HSE12 predicts that tetragonal KNa4CuO2Se (#123) has a calculated band gap of 3.20 eV. LDA+SOC predicts that cubic Zr3TaC (#221) has a ΔHf of -0.17 eV per atom. PET-MAD-S 1.6 (machine-learned potential) gives tetragonal AlBP2 (#115) (at 8 gigapascals) a min. optical phonon freq. at Γ (imag. as negative) of 193.2 cm^-1. AM05+SOC predicts that tetragonal Ba2RuRhSn2 (#115) has an average DOS within approximately ±0.2 eV of the Fermi level of 0.699 states/eV per atom. PBEsol+U predicts that rhombohedral ZnHfO3 (#161) has a mean atomic volume of 11.0 Å³/atom. GGA-PBEsol predicts that monoclinic Ti3NbPd8 (#12) has a mass density of 10.04 g/cm³, a mean nearest-neighbour (NN) spacing of 2.680 angstrom, a unit-cell parameter a of 9.670 angstrom, a b-axis lattice constant of 8.454 angstrom, a unit-cell edge length c of 4.645 angstrom and a lattice parameter β (conventional cell) of 108.7 °. BLYP predicts that rhombohedral MnSnF6 (#148) (remark: not the ground state) has a magnetic moment of 0.62 μ_B/atom. MACE-MPA-0 (machine-learned potential) predicts that Ni9CdIn2 (P-3m1) has a mean atomic volume of 13.1 Å³/atom. optB88-vdW predicts that trigonal ordered Ga0.5Al0.5Se0.5S0.5 (#156) has a mean atomic volume of 23.6 Å³/atom. PET-OMat-S (machine-learned potential) gives Zn8SeTe7 (P-4m2) a min. optical phonon freq. at Γ (imag. as negative) of 42.96 cm^-1, a lattice thermal conductivity (κxx + κyy + κzz)/3 at 300 K of 8.652 W/m-K, an in-plane (⊥ c) lattice thermal conductivity at 300 K of 8.504 W/m-K, a κL along the c axis at 300 K of 8.948 W/m-K and a mean κ_lat of the monoisotopic crystal at T = 300 K of 8.884 W/m-K. r²SCAN gives monoclinic Li5TaO5 (#12) a min. optical phonon freq. at Γ (imag. as negative) of 113.8 cm^-1. AM05 gives hexagonal ScPd2Al3 (#191) (remark: doubtful: it includes the strain energy of another functional's geometry) a ΔHf of -0.76 eV per atom.